Si(111) with 100% of its topmost atoms present as Si–H (one H each), band of the Hf-N stretch of N bonded to two C and Hf (mixed with the rock of CH3 bonded to C; skeletal bend at N bonded to two C and Hf; 2 modes per cell) at the reacting site after the step Si-H* + Hf(NEtMe)4 → Si-Hf(NEtMe)3* + HNEtMe, 1.2 nm² surface cell; r²SCAN+rVV10 (remark: not checked against measurements; this method's intensities are noisy on Si and Ge, and weak ones by twofold or more; the product may have lower forms); IR band intensity per simulation cell (electric field along the surface normal): 0.0 km/mol